Crystal & Space group & System & Functional & Remark & Result & measured \\
\hline
CuNaTe & P21/m & - & r²SCAN+rVV10 & - & ρ 5.36 g/cm³; energy of cohesion 3.16 eV atom⁻¹ & - \\
Au2BaSi2Y & P-3m1 & - & DFT (PBEsol) & - & line resistivity at 8 nm linewidth and 300 K (square cross-section) 72.2 uOhm cm & - \\
YbCu2Si2 & I4/mmm & - & r2SCAN meta-GGA & - & ρ 7.63 g/cm³; energy of cohesion 4.37 eV atom⁻¹; DOS(E_F) 0.52 per eV per atom & - \\
Ag2CoF6Li & I4/m & non-spin-polarized & r²SCAN+U & - & average volume per atom 11.3 Å^3/atom & - \\
Be3Co3Cu2Si & I4mm & - & r2SCAN meta-GGA & the magnetic order is undecided & total magnetic moment per atom 0.00 μB/atom & - \\
CaGaSn & P-6m2 & - & r2SCAN meta-GGA & - & average volume per atom 26.0 Å^3/atom & - \\
CdIn2I4 & P21 & - & r²SCAN+rVV10 & - & formation energy per atom -0.56 eV atom⁻¹ & - \\
Cl6NiRb2 & I4/mmm & - & r²SCAN+rVV10 & - & average volume per atom 24.6 Å^3/atom & - \\
HgI2O6 & P21 & - & HSE06+D3 & - & formation energy per atom -0.24 eV atom⁻¹ & - \\
HgI5La & C2/m & - & HSE06+D3 & - & total magnetic moment per atom 0.00 μB/atom & - \\
SeTl & P-3m1 & - & r2SCAN meta-GGA & - & formation energy per atom -0.34 eV atom⁻¹ & SeTl (I4/mcm): formation enthalpy -14.65 kcal/mol (298 K) \\
AuF4Na & I4/mcm & temperature: 300 & r2SCAN meta-GGA & - & largest eigenvalue of κ_lat (r2SCAN, phonon BTE, T = 300 K) 1.64 W/m-K; lattice thermal conductivity along the least conductive direction at room temperature (BTE, r2SCAN) 1.49 W/m-K; κ_L anisotropy (max/min) at room temperature from the r²SCAN phonon BTE 1.11; directionally averaged lattice thermal conductivity κ_l at room temperature for a monoisotopic composition (Peierls–Boltzmann equation, r2SCAN) 1.54 W/m-K; mean ratio of phonon line width to phonon frequency at room temperature (DFT-BTE, r2SCAN) 5.1 %; fractional contribution of intermode tunnelling to κ_ph at room temperature from the phonon Boltzmann equation in r2SCAN 16 % & - \\
CaYSi4 & P-3m1 & - & r2SCAN meta-GGA & - & average volume per atom 20.2 Å^3/atom & - \\
Mg6NiSi2 & P-62m & - & DFT (PBE) & - & total magnetic moment per atom 0.00 μB/atom & - \\
LuRhF6 & R-3 & - & r2SCAN meta-GGA & - & average volume per atom 14.3 Å^3/atom & - \\
RbLiBe2F6 & P1 & - & r²SCAN+rVV10 & - & formation energy per atom -3.38 eV atom⁻¹ & - \\
BaHN & I4mm & - & G0W0 from r²SCAN (with r²SCAN's spin-orbit coupling added) & - & calculated minimum direct band gap (G0W0+SOC) 3.04 eV; calculated difference between the direct and fundamental band gaps (G0W0+SOC) 0.00 eV & - \\
NaPS2Tm2 & P-3m1 & temperature: 300 & Boltzmann equation in PET-OMat, on a structure that the potential relaxed and DFT didn't & - & orientationally averaged κ_ph at room temperature from the BTE with MLIP force constants 4.55 W/m-K; κ_L along the highest-κ_L direction (BTE, MLIP, 300 K) 6.00 W/m-K; lattice contribution to the thermal conductivity at room temperature, minimized over direction (Boltzmann equation, ML interatomic potential) 1.66 W/m-K; κ_ph anisotropy ratio (max/min, 300 K, MLFF + BTE) 3.61; direction-averaged LTC in the isotopically pure limit at room temperature (MLP-based phonon BTE) 4.57 W/m-K; MLIP-predicted mean relative line width of the phonon modes at room temperature from the Peierls-Boltzmann equation 1.5 % & - \\
YNiAl4 & Cmcm & - & r2SCAN meta-GGA & - & r2SCAN electron-phonon resistivity at room temperature in the lowest-resistivity direction 12.02 uOhm cm; maximum-to-minimum directional resistivity ratio from the r²SCAN functional 3.3; resistivity due to phonon scattering at 77 K, calculated with Ziman's formula 2.15 uOhm cm; phonon-limited (1/ρ)(dρ/dT) at room temperature from r2SCAN 0.383 % per K; Drude mean free time of electrons at room temperature from the r2SCAN functional 14.2 fs; plasma energy ħω_p (r2SCAN) 4.40 eV & - \\
CaHISe & Pnma & - & r²SCAN+rVV10 & - & average volume per atom 28.4 Å^3/atom & - \\
Ge3ScY3 & R3c & - & r²SCAN, from the Fermi surface & - & mean free-carrier plasma frequency ω_pl 0.62 eV & - \\
I10PtY6 & P-1 & - & r²SCAN+rVV10 with independent particles and HSE06's gap, at long wavelengths & - & long-wavelength birefringence in the independent-particle approximation 0.131 & - \\
BaPtCl6 & R-3m & - & r²SCAN+D3 & - & formation energy per atom -1.55 eV atom⁻¹ & BaPtCl6 (phase not stated): formation enthalpy -286.8 kcal/mol (298 K) \\
BrClF2K2 & Cmcm & - & HSE06 hybrid DFT & - & calculated minimum direct band gap 4.66 eV & - \\